First-principles data

| Crystal | Functional | Remark | Ideal work of cleavage of the bulk crystal on the GB planes [J/m²] |
|---|---|---|---|
| Σ83 (992)[1-10] symmetric tilt grain boundary in bcc Ta | DFT (r2SCAN) | not checked against measurements | 5.48 |